Simulation summary

Ni4GaAlSn2 (Pmmm, #47) | DFT (LDA) | N(E) within ~0.2 eV of EF: 0.303 states/eV per atom